{"formula": "triclinic C13H14ClN3O3", "sg": "P-1", "xc": "r2SCAN+rVV10 shifted to the HSE06 gap", "refractive index n (λ → ∞)": 1.75, "ε_∞": 3.06, "real part of the complex refractive index at 589 nm": 1.80, "zero-frequency electronic birefringence Δn(0)": 0.422, "double refraction for 589 nm light": 0.480, "Abbe number": 21}